## Se3 Sr1 Zr1 (Pnma), (010) facet, 3.9 Å slab
HSE06 results
mean nearest-neighbour distance: 2.617 Å
z_max − z_min of the slab's atomic positions: 3.253 Å
shortest interatomic contact: 2.480 Å

## Ga5 Sn1 Ti4 (P4/m), (110) facet, 9.0 Å slab
r²SCAN results
mean nearest-neighbour distance: 2.677 Å
z_max − z_min of the slab's atomic positions: 7.844 Å
shortest interatomic contact: 2.615 Å

## Ga2AlP3 (C2), (100) surface, 17.3 Å film
r²SCAN results
mean nearest-neighbour distance: 2.347 Å
z_max − z_min of the slab's atomic positions: 15.82 Å
shortest interatomic contact: 2.312 Å

## SrYAgSSe2 (Cmcm), (110) surface, 11.8 Å film
HSE06 results
mean nearest-neighbour distance: 2.651 Å
z_max − z_min of the slab's atomic positions: 11.64 Å
shortest interatomic contact: 2.518 Å

## Ag1 Mg1 Sn1 (I4/mmm), (110) facet, 4.5 Å slab
r²SCAN results
mean nearest-neighbour distance: 2.901 Å
z_max − z_min of the slab's atomic positions: 2.463 Å
shortest interatomic contact: 2.796 Å

## Zr2Zn2GaAl (P-6m2), (11-20) surface, 8.5 Å film
r²SCAN results
mean nearest-neighbour distance: 2.640 Å
z_max − z_min of the slab's atomic positions: 6.819 Å
shortest interatomic contact: 2.417 Å

## Y3C2 (R-3m), (11-20) surface, 9.0 Å film
r²SCAN results
mean nearest-neighbour distance: 2.325 Å
z_max − z_min of the slab's atomic positions: 7.192 Å
shortest interatomic contact: 2.236 Å

## Al1 Au2 Ca2, thin (100)-oriented layer, slab thickness of about 15 Å, indexed in the ordered cell, Au atoms nearest the surface replaced with Ag
GGA-PBEsol results
mean nearest-neighbour distance: 2.786 Å
thickness d from the bottommost to the topmost atom: 12.84 Å
substituent–host NN distance in the slab: 2.604 Å

## NaZnAsO4 (I-4), (100) surface, 7.7 Å film
r²SCAN results
mean nearest-neighbour distance: 1.809 Å
z_max − z_min of the slab's atomic positions: 7.168 Å
shortest interatomic contact: 1.648 Å

## Al2 Cu4 Ti3 (P3̄m1), (112̄0) facet, 6.4 Å slab
r²SCAN results
mean nearest-neighbour distance: 2.541 Å
z_max − z_min of the slab's atomic positions: 4.365 Å
shortest interatomic contact: 2.502 Å

## Au1 Cu1 Sn2 (R3̄), (112̄0) facet, 7.3 Å slab
r²SCAN results
mean nearest-neighbour distance: 2.601 Å
z_max − z_min of the slab's atomic positions: 5.836 Å
shortest interatomic contact: 2.468 Å

## Au1 Cu2 Zn1, thin (100)-oriented layer, approximately 8 Å thick, with Pd on the outermost Au sites
GGA-PBEsol results
mean nearest-neighbour distance: 2.563 Å
thickness d from the bottommost to the topmost atom: 5.525 Å
substituent–host NN distance in the slab: 2.580 Å

## RhPt5 (Cmmm), (100) surface, 3.9 Å film
r²SCAN results
mean nearest-neighbour distance: 2.669 Å
z_max − z_min of the slab's atomic positions: 1.869 Å
shortest interatomic contact: 2.650 Å

## NbO2 (P21/c), (001) surface, 10.1 Å film
r²SCAN results
mean nearest-neighbour distance: 1.928 Å
z_max − z_min of the slab's atomic positions: 9.631 Å
shortest interatomic contact: 1.828 Å

## Zr3Au2Zn4, (001) film, about 14 Å thick ({10-11} on the underlying hexagonal axes), with Hg for the outermost Zn
GGA-PBEsol results
mean nearest-neighbour distance: 2.685 Å
thickness d from the bottommost to the topmost atom: 12.90 Å
substituent–host NN distance in the slab: 2.785 Å

## SmScGe (I4/mmm), (100) surface, 8.6 Å film
GGA-PBEsol results
mean nearest-neighbour distance: 2.854 Å
z_max − z_min of the slab's atomic positions: 7.092 Å
shortest interatomic contact: 2.697 Å

## Cd2 Hg1 Te3 (Pmn2₁), (100) facet, 9.2 Å slab
HSE06 results
mean nearest-neighbour distance: 2.782 Å
z_max − z_min of the slab's atomic positions: 7.475 Å
shortest interatomic contact: 2.767 Å

## Hf1 Mo1 Ni1 Ti1 (F4̄3m), (110) facet, 8.8 Å slab
r²SCAN results
mean nearest-neighbour distance: 2.600 Å
z_max − z_min of the slab's atomic positions: 6.756 Å
shortest interatomic contact: 2.523 Å

## As2 B4 P1 Sb1 (R3m), (112̄0) facet, 5.1 Å slab
r²SCAN results
mean nearest-neighbour distance: 2.021 Å
z_max − z_min of the slab's atomic positions: 4.244 Å
shortest interatomic contact: 1.883 Å

## Co1 Pd2 Sc4 Zn1 (R3̄m), (101̄0) facet, 4.0 Å slab
r²SCAN results
mean nearest-neighbour distance: 2.543 Å
z_max − z_min of the slab's atomic positions: 3.234 Å
shortest interatomic contact: 2.269 Å

## Hf3 In1 Ti1 (Cmcm), (010) facet, 11.3 Å slab
r²SCAN results
mean nearest-neighbour distance: 2.996 Å
z_max − z_min of the slab's atomic positions: 9.086 Å
shortest interatomic contact: 2.960 Å

## Ti5 Zr1 (P6̄2m), (101̄0) facet, 13.3 Å slab
r²SCAN results
mean nearest-neighbour distance: 2.863 Å
z_max − z_min of the slab's atomic positions: 11.80 Å
shortest interatomic contact: 2.812 Å

## Zr4TiIn3 (I4/mmm), (100) surface, 10.8 Å film
r²SCAN results
mean nearest-neighbour distance: 3.027 Å
z_max − z_min of the slab's atomic positions: 8.947 Å
shortest interatomic contact: 2.908 Å

## Al2 Cu3 Ti1 (P6₃/mmc), (101̄0) facet, 10.6 Å slab
r²SCAN results
mean nearest-neighbour distance: 2.470 Å
z_max − z_min of the slab's atomic positions: 9.427 Å
shortest interatomic contact: 2.388 Å

## Au1 Ca5 Zn4 (P4/mmm), (110) facet, 10.2 Å slab
r²SCAN results
mean nearest-neighbour distance: 3.003 Å
z_max − z_min of the slab's atomic positions: 8.100 Å
shortest interatomic contact: 2.962 Å

## ordered Rb₀.₂K₀.₈F (C2/m), (100) facet, 11.0 Å slab
HSE06 results
mean nearest-neighbour distance: 2.541 Å
z_max − z_min of the slab's atomic positions: 9.613 Å
shortest interatomic contact: 2.430 Å

## Ni2 Si1 (P6̄2m), (101̄0) facet, 5.5 Å slab
r²SCAN results
mean nearest-neighbour distance: 2.304 Å
z_max − z_min of the slab's atomic positions: 3.982 Å
shortest interatomic contact: 2.286 Å

## Ag1 Ga1 La1 Sc1, thin (110)-oriented layer, approximately 13 Å thick, with In on the outermost Ga sites
GGA-PBEsol results
mean nearest-neighbour distance: 2.919 Å
thickness d from the bottommost to the topmost atom: 10.80 Å
substituent–host NN distance in the slab: 3.043 Å

## Cl4 Os1 Sc4 (C2/c), (001) facet, 12.1 Å slab
r²SCAN results
mean nearest-neighbour distance: 2.582 Å
z_max − z_min of the slab's atomic positions: 15.26 Å
shortest interatomic contact: 2.424 Å

## Rh5 W1 (Amm2), (010) facet, 4.1 Å slab
r²SCAN results
mean nearest-neighbour distance: 2.532 Å
z_max − z_min of the slab's atomic positions: 2.655 Å
shortest interatomic contact: 2.433 Å

## Ni2 Ti3 W1 (P4/mmm), (110) facet, 4.4 Å slab
r²SCAN results
mean nearest-neighbour distance: 2.411 Å
z_max − z_min of the slab's atomic positions: 2.208 Å
shortest interatomic contact: 2.339 Å

## Cu1 Ni3 (C2/m), (010) facet, 7.4 Å slab
GGA-PBEsol results
mean nearest-neighbour distance: 2.374 Å
z_max − z_min of the slab's atomic positions: 6.129 Å
shortest interatomic contact: 2.338 Å